First-principles data

amorphous SiO2 network, one H2O molecule, one amorphous cell, at its Si8O8 ring bottleneck, nearest atom 2.16 Å from the center in the gas-free matrix, minimum penetrant–matrix distance H–O 2.00 Å by PBE0-D3(BJ) on r2SCAN+rVV10 geometries (remark: the same calculation in r2SCAN+rVV10 missed its lab check on average over such films; a learned potential made the glass) => E_a for permeation (highest transition state on the easiest route through the glass vs. the free gas) 0.21 eV, activation energy for diffusion, from the most stable site to the top of the easiest path through the glass 0.65 eV